Computed values

Q: What does PW6B95-D3(BJ)//ωB97X-D3(BJ) give for gaseous RuH(CH3)(tmm)(CO)2 (tmm: trimethylenemethane) (remark: a species has a lower, rearranged form)?
A: The energy of the triplet relative to the singlet is 18.8 kJ/mol.

Task: estimate the rev-vdW-DF2 result for the reaction MoF5* → MoF4* + F* on Mo/N-terminated β-Mo2N(001) (remark: this method puts whole depositions too far uphill).
Answer: reaction energy (each species adsorbed separately) -0.33 eV

Q: What does PBE0-D3(BJ)//ωB97X-D3(BJ) give for gaseous AlF2Cl (name: chlorodifluoroaluminium)?
A: The vertical ionization energy is 12.69 eV and the adiabatic ionization energy is 12.16 eV.

Task: estimate the RPBE on r2SCAN geometries result for substitutional Pt solute on the Ru site at a coherent (111) twin boundary in Ru (space group Fm-3m) (remark: not checked against measurements; the reference site may not be converged).
Answer: segregation energy (on the site nearest the fault plane, negative if bound) 0.281 eV and segregation energy (on the lowest site near the fault, negative if bound) -0.027 eV